crystal; functional; shortest bond from adsorbate C to surface Mo [Å]; longest C-C bond length within the adsorbate [Å]
cyclo[CH₂CH₂CH₂CHCHCH] surface species on molybdenum (321); rev-vdW-DF2; 2.19; 1.53